## InAg2(001) surface (Cmcm, orthorhombic), thickness t = 7.2 Å
r2SCAN+SOC results
computed energy gap: 0.00 eV

## BaSrGeO4 (P21/m), neutral Ba interstitial, 28-atom cell
HSE06 results
computed largest spacing between adjacent energy levels near the Fermi level: 3.801 eV
computed energy gap between occupied and unoccupied states: 3.801 eV

## Cu2BaSi (Pmmn, orthorhombic)
r²SCAN results
average DOS within approximately ±0.2 eV of the Fermi level: 0.337 states/eV per atom

## Zn3Cd2Mg3S8 (Pm, monoclinic), Sb on the Mg site (site 3 of 3), substituted fraction x = 1/6
LDA results
remark: doubtful: it includes the strain energy of another functional's geometry
substitution energy E_sub: 4.41 eV

## Al12Ru(001) surface (Im-3, cubic), thickness t = 3.7 Å
PBEsol results
surface energy per unit area: 1.28 J m⁻²

## strontium diiodide (R-3m, rhombohedral), 2D slab, 1L
r2SCAN+D4 results
hole effective mass m_h* harmonically averaged over directions: 0.763 m₀

## AlGa3Ir4Ca2 (P-4m2, tetragonal), Zn on the Ga site (4-fold site), substituted fraction x = 1/12
PBEsol results
average DOS within approximately ±0.4 eV of the Fermi level: 0.420 states/eV per atom

## CaBa3Te4 (P2/c, monoclinic)
PBEsol results
polycrystalline shear modulus in the Voigt-Reuss-Hill approximation: 18.77 GPa
VRH-averaged elastic modulus E: 47.50 GPa
ν_VRH: 0.265

## diplatinum silicide (P31m, trigonal)
r²SCAN results
average DOS within approximately ±0.4 eV of the Fermi level: 0.206 states/eV per atom

## D024 TiPt3 (P63/mmc), Zn substituting for Pt (site 2 of 2), 1 in 24
r²SCAN results
substitution energy E_sub: 0.38 eV

## ReVW2S8 (Imm2, orthorhombic), neutral Re antisite on the S site (site 4 of 4), calculated in a cell of 24 atoms
TASK results
remark: doubtful
total magnetic moment per cell: 3 Bohr magnetons
highest spin moment of any atom: 2.972 Bohr magnetons

## Zn2CaSrAs3 (P-1, triclinic), neutral Zn antisite on the Ca site, calculated in a cell of 28 atoms
r²SCAN results
average displacement of first-nearest-neighbor atoms away from the defect site: -0.056 Å
max. displacement of host atoms: 0.194 Å

## AgYS2 (P3m1, trigonal), Cd on the Ag site, substituted fraction x = 1/9
PBEsol results
computed largest spacing between adjacent energy levels near the Fermi level: 1.921 eV
computed energy gap between occupied and unoccupied states: 0.000 eV

## InTlSe(100) surface (C2/m, monoclinic), thickness t = 5.4 Å
HSE06 results
remark: doubtful: it includes the strain energy of another functional's geometry
surface energy per unit area: 0.12 J m⁻²

## calcium aluminum silicon nitride (P2_1, monoclinic)
PBEsol results
average volume per atom: 11.7 Å^3/atom

## manganese monoboride (Cmcm, orthorhombic)
BLYP results
average DOS within approximately ±0.4 eV of the Fermi level: 0.616 states/eV per atom
spin polarisation near the Fermi level: 21.98 %
highest spin moment of any atom: 1.845 Bohr magnetons

## Y3LaN4 (Pm-3m, cubic)
r²SCAN results
energy relative to the composition-weighted average of LaN and YN in their Fm-3m forms: 78.69 meV per atom

## CoPdAg2F6 (P-1, triclinic)
PBEsol results
unit cell dimension a: 4.911 Å
length of lattice vector b: 5.326 Å
unit-cell edge length c: 5.629 Å
mass per unit volume: 6.389 g/cm^3
mean NN distance: 2.033 Å
minimum interatomic distance: 1.915 Å

## Mg2SrAs2(11-20) surface (P-3m1, trigonal), thickness t = 4.4 Å
HSE06 results
mean NN distance: 2.679 Å
film thickness (nucleus to nucleus): 2.223 Å
minimum interatomic distance: 2.580 Å

## Ge8S3Se5 (P1, triclinic), neutral missing Ge atom (site 6 of 6), calculated in a cell of 32 atoms
LDA results
total magnetic moment per cell: 0.000 Bohr magnetons
highest spin moment of any atom: 0.000 Bohr magnetons

## Ru2TiSi, thin (110)-oriented layer, around 15 angstroms thick, outermost silicon swapped out for tin
PBEsol results
mean NN distance: 2.541 Å
thickness t measured between outermost atomic centres: 13.56 Å
first-neighbor distance from a substitutional site to the film's host atoms: 2.650 Å

## ZrAgPdSn (F-43m)
mBEEF results
average DOS within approximately ±0.4 eV of the Fermi level: 0.349 states/eV per atom

## CuRh5Ti4 (P4/mmm, tetragonal), neutral missing Cu atom, 40-atom supercell, referenced to the pure elements
HSE06 results
remark: doubtful: it includes the strain energy of another functional's geometry
formation enthalpy: 1.15 eV

## Al2CaBa2P4 (P-1, triclinic), Lu on the Ca site, substituted fraction x = 1/4
WC results
computed energy gap between occupied and unoccupied states: 0.000 eV

## D019 Ir3W (P6_3/mmc, hexagonal), Co on the W site, substituted fraction x = 1/6
r²SCAN results
unit cell dimension a: 5.488 Å
unit-cell edge length c: 4.393 Å
average distance from the impurity site to the 12 nearest atoms: 2.731 Å
volume change per atom: -0.808 %

## Pd2Co(100) surface (C2/m, monoclinic), thickness t = 9.7 Å
PBEsol results
average DOS within approximately ±0.2 eV of the Fermi level: 1.010 states/eV per atom
spin polarisation near the Fermi level: -66.67 %
highest spin moment of any atom: 2.100 Bohr magnetons

## Sn6Sb2TeSe3 (P-1, triclinic)
LDA results
average DOS within approximately ±0.4 eV of the Fermi level: 0.494 states/eV per atom

## P4N6O (Pnnm, orthorhombic), As on the P site (next to 4 N), substituted fraction x = 1/16
DD-r2SCANH results
computed largest spacing between adjacent energy levels near the Fermi level: 7.296 eV
computed energy gap between occupied and unoccupied states: 7.296 eV

## Al4Cu2Ni3Pt(11-20) surface (P3m1, trigonal), thickness t = 8.0 Å
vdW-DF3-opt2 results
remark: doubtful: it includes the strain energy of another functional's geometry
surface energy per unit area: 1.70 J m⁻²

## Sc2Cu2Bi (P4/mbm), (101) surface, 8.4 Å film
PBEsol results
average DOS within approximately ±0.2 eV of the Fermi level: 0.687 states/eV per atom

## CaMg2Zn9 (C2/m), (100) surface, 8.5 Å film
HSEsol results
work function Φ: 4.22 eV

## Bi2ScS4Br (C2/m, monoclinic), neutral missing Bi atom, calculated in a cell of 48 atoms
HSE06 results
remark: doubtful: differences from other cells or methods may come from unequal k-meshes, smearings or other settings
highest spin moment of any atom: 0.326 Bohr magnetons